DFT results

Ce₂YCd₉ in #71
functional: r²SCAN
remark: doubtful: it includes the strain energy of another functional's geometry
energy of mixing from CeCd3 and YCd3 in the Fm-3m structure: 1.687 meV/atom